Computed values

Q: What does harmonic transition-state theory on rev-vdW-DF2 give for MoOBr<sub>2</sub>* dissociation to MoBr<sub>2</sub>* + O* at the (111) surface of molybdenum (remark: this method missed its lab check on barriers)?
A: The log10 of the rate constant of the forward reaction in s⁻¹ at 200 °C is 7.9, the log10 of the rate constant of the forward reaction in s⁻¹ at 300 °C is 8.8, the log10 of the rate constant of the forward reaction in s⁻¹ at 400 °C is 9.5 and the log10 of the backward rate constant in site⁻¹ s⁻¹ at 300 °C and unit coverages is 8.2.

Task: estimate the harmonic transition-state theory on rev-vdW-DF2 result for CHCHC(C)O* dissociation to CCHC(C)O* + H* at the (10-15) surface of ruthenium (remark: this method missed its lab check on barriers).
Answer: log10 of the rate constant of the forward reaction in s⁻¹ at 200 °C 10.9, log10 of the rate constant of the forward reaction in s⁻¹ at 300 °C 11.4, log10 of the rate constant of the forward reaction in s⁻¹ at 400 °C 11.7 and log10 of the backward rate constant in site⁻¹ s⁻¹ at 300 °C and unit coverages 7.1

Q: What does harmonic transition-state theory on r2SCAN+rVV10//rev-vdW-DF2 give for the reaction MoOBr3* → MoOBr2* + Br* on Si-terminated hexagonal MoSi2(10-11) (remark: the same calculation in rev-vdW-DF2 missed its lab check on barriers; the surface itself rearranges; no saddle, as the path falls straight to the products)?
A: The log10 of the rate constant of the forward reaction in s⁻¹ at 200 °C is 13.0, the log10 of the rate constant of the forward reaction in s⁻¹ at 300 °C is 13.1, the log10 of the rate constant of the forward reaction in s⁻¹ at 400 °C is 13.0 and the log10 of the backward rate constant in site⁻¹ s⁻¹ at 300 °C and unit coverages is 5.3.

Q: What does harmonic transition-state theory on r2SCAN+rVV10//rev-vdW-DF2 give for the reaction of surface-bound Mo(NH)F<sub>6</sub> with one hydrogen adatom that leaves Mo(NH)F<sub>5</sub> and HF adsorbed on the Mo/N-terminated (001) face of beta-phase Mo<sub>2</sub>N (remark: the same calculation in rev-vdW-DF2 missed its lab check on barriers; may include the slab's own magnetism; only an estimate, as no saddle converged)?
A: The common logarithm of the rate constant of the forward reaction in s⁻¹ per site, at 200 °C and unit coverages is -0.4, the common logarithm of the rate constant of the forward reaction in s⁻¹ per site, at 300 °C and unit coverages is 2.1, the common logarithm of the rate constant of the forward reaction in s⁻¹ per site, at 400 °C and unit coverages is 3.9 and the log10 of the backward rate constant in site⁻¹ s⁻¹ at 300 °C and unit coverages is 2.9.

Q: What does harmonic transition-state theory on rev-vdW-DF2 give for the dissociation of adsorbed IrF<sub>6</sub> into adsorbed IrF<sub>5</sub> and F on F-precovered Ir(111) (5.8 F atoms per nm²) (1.03 nm² cell) (remark: this method missed its lab check on clean surfaces' barriers; may be too fast, as any rise to the separated fragments isn't counted)?
A: The log10 of the rate constant of the forward reaction in s⁻¹ at 200 °C is 9.8, the log10 of the rate constant of the forward reaction in s⁻¹ at 300 °C is 10.3, the log10 of the rate constant of the forward reaction in s⁻¹ at 400 °C is 10.7 and the log10(reaction probability per collision from the gas) at 300 °C, site blocking by the layer ignored is 0.0.

Q: What does harmonic transition-state theory on rev-vdW-DF2 give for the reaction Rh(CH2CHCHCH2)(Cp)* → Rh(CH2CHCHCH)(Cp)* + H* on Rh(111) (remark: this method missed its lab check on barriers; DFT didn't follow the whole path)?
A: The log10 of the rate constant of the forward reaction in s⁻¹ at 200 °C is 7.7, the log10 of the rate constant of the forward reaction in s⁻¹ at 300 °C is 8.6, the log10 of the rate constant of the forward reaction in s⁻¹ at 400 °C is 9.2, the log10 of the backward rate constant in site⁻¹ s⁻¹ at 300 °C and unit coverages is 2.2 and the reactive sticking coefficient at 300 °C (log10) is 0.0.

Task: estimate the harmonic transition-state theory on rev-vdW-DF2 result for F transfer from adsorbed SiF<sub>2</sub> to the Ni/Si-terminated NiSi(010) surface (unit cell with b < a < c) to give SiF* and F* (remark: this method missed its lab check on barriers).
Answer: log10 of the rate constant of the forward reaction in s⁻¹ at 200 °C 10.3, log10 of the rate constant of the forward reaction in s⁻¹ at 300 °C 10.7, log10 of the rate constant of the forward reaction in s⁻¹ at 400 °C 10.9, log10 of the backward rate constant in site⁻¹ s⁻¹ at 300 °C and unit coverages 7.0 and reactive sticking coefficient at 300 °C (log10) 0.0

Q: What does harmonic transition-state theory on r2SCAN+rVV10//rev-vdW-DF2 give for the WBr(a) → W(a) + Br(a) dissociation step on the Si-terminated (112) facet of tetragonal WSi<sub>2</sub> (remark: the same calculation in rev-vdW-DF2 missed its lab check on barriers)?
A: The log10 of the rate constant of the forward reaction in s⁻¹ at 200 °C is -1.7, the log10 of the rate constant of the forward reaction in s⁻¹ at 300 °C is 0.8, the log10 of the rate constant of the forward reaction in s⁻¹ at 400 °C is 2.5 and the log10 of the backward rate constant in site⁻¹ s⁻¹ at 300 °C and unit coverages is 10.0.